Simulation summary

When a surface O atom (bonded to H and Si, and to Si of the adsorbate; 3.3 Å below the adsorbate-free surface's top heavy atom) beside intact adsorbed SiH2 on α-cristobalite SiO<sub>2</sub>(101) surface with 2.4 OSi(CH3)3 and 2.4 OH groups per nm² (at a coverage of 0.61/nm²) is calculated with r²SCAN on r²SCAN+rVV10 geometries (remark: one of several forms of this termination; at best metastable, as a reacted form is lower), the net Bader charge of the oxygen atom in the ground state is -1.50 e and the O Bader charge (core-hole state, incl. hole charge) is -0.99 e.
When a surface O atom (bonded to 3 Al; 2.4 Å below the adsorbate-free surface's top heavy atom) beside intact adsorbed MgCp2 on amorphous Al2O3 with 7.2 F per nm² (coverage 0.90 per nm²) is calculated with r²SCAN on r²SCAN+rVV10 geometries (remark: one small patch, and a learned potential made the glass; the surface is metastable, as it has a lower form; partly dissociated, with a bond stretched by over 18%; a bond of the surface opens), the net Bader charge of the oxygen atom in the ground state is -1.65 e and the O Bader charge (core-hole state, incl. hole charge) is -0.93 e.
We ran r2SCAN on the F<sub>O</sub>–La<sub>Zr</sub> pair in monoclinic zirconium(IV) oxide [P2<sub>1</sub>/c, #14] (q = 0, 3-fold coordinated O site, host O–Zr bond lengths 2.05–2.16 Å) and found that its q<sub>Bader</sub>(O) for one atom 2.2 Å from the defect center is -1.30 e, its q<sub>Bader</sub>(O) for one atom 2.3 Å from the defect center is -1.36 e, its q<sub>Bader</sub>(O) for one atom 2.4 Å from the defect center is -1.29 e, its q<sub>Bader</sub>(O) for one atom 2.6 Å from the defect center is -1.35 e, its q<sub>Bader</sub>(Zr) for one atom 2.7 Å from the defect center is 2.65 e and its q<sub>Bader</sub>(Zr) for one atom 2.8 Å from the defect center is 2.67 e.
When the Ti<sub>Hf</sub>–Zr<sub>Hf</sub> pair in monoclinic hafnium(IV) oxide [P2<sub>1</sub>/c, #14] (q = 0) is calculated with r2SCAN, the mean Bader charge on the 2 O atoms in the lower-valued of 2 groups at 2.9 Å from the defect centre is -1.34 e, the O QTAIM charge (single atom, 2.9 Å from the defect centre, higher-valued of 2 site types there) is -1.25 e, the q<sub>Bader</sub>(O) for one atom 3.2 Å from the defect center is -1.35 e, the q<sub>Bader</sub>(O) for one atom 3.7 Å from the defect center is -1.35 e, the q<sub>Bader</sub>(O) for one atom 3.8 Å from the defect center is -1.32 e and the q<sub>Bader</sub>(Hf) for one atom 3.9 Å from the defect center is 2.65 e.
When an O atom (bonded to H and C, and to La of the surface; donating an H bond to O) of intact adsorbed hexafluoroacetylacetone (enol) on La<sub>2</sub>O<sub>3</sub>(0001) (hexagonal, hydroxylated, 10.0 OH/nm²) (at a coverage of 0.83/nm²) is calculated with r²SCAN on r²SCAN+rVV10 geometries (remark: one of several forms of this termination; the surface is metastable, as it has a lower form; a bond of the surface opens), the net Bader charge of the oxygen atom in the ground state is -1.25 e.
When the La<sub>Hf</sub>–Y<sub>Zr</sub> pair in hafnium zirconate (HfZrO<sub>4</sub>) [Pc, #7] (polar orthorhombic, layer-by-layer Hf/Zr ordering on (001), defect charge 0) is calculated with r2SCAN, the q<sub>Bader</sub>(O) for one atom 4.1 Å from the defect center is -1.32 e, the q<sub>Bader</sub>(O) for one atom 4.6 Å from the defect center is -0.74 e and the q<sub>Bader</sub>(O) for one atom 6.9 Å from the defect center is -1.34 e.
When a surface O atom (bonded to O and 2 Ti; 1.8 Å below the adsorbate-free surface's top heavy atom; one of 2 alike) beside reacted XeF2 (split into Xe (with no bond to the surface) and 2 × F (on Ti)) on bare (101) surface of anatase TiO<sub>2</sub> (at a coverage of 0.86/nm²) is calculated with r²SCAN on r²SCAN+rVV10 geometries (remark: other products may be lower), the net Bader charge of the oxygen atom in the ground state is -0.67 e and the peak-to-peak variation of the initial-state oxygen 1s shift among like atoms is 0.27 eV.
When a surface O atom (bonded to H and 2 Ga, and to Zr of the adsorbate; donating an H bond to O; 1.7 Å below the adsorbate-free surface's top heavy atom) beside the adsorbed product of the step O-H* + Zr(NMe2)4 → O-Zr(NMe2)3* + HNMe2 on hydroxylated β-Ga2O3(010), with 5.8 terminal OH and 5.8 bridging OH per nm² (coverage 0.73 per nm²) is calculated with r²SCAN on r²SCAN+rVV10 geometries (remark: the product may have lower forms), the net Bader charge of the oxygen atom in the ground state is -1.32 e and the O Bader charge (core-hole state, incl. hole charge) is -0.85 e.